First-principles data

Q: What does r2SCAN+rVV10 give for the (10-1) surface of BaSrSiO4 in P21/m?
A: The ionization potential is 4.18 eV.

Task: estimate the DFT-r2SCAN result for the (010) face of monoclinic Bi3AlSb2O11 in #7.
Answer: ionization potential 6.41 eV

Task: estimate the r2SCAN+rVV10 result for the (102) face of tetragonal AgFe2AlTe4 in #121.
Answer: ionization potential 4.99 eV

Task: estimate the DFT-r2SCAN result for the (110) face of tetragonal BaSiP2 in #122.
Answer: ionization potential 4.17 eV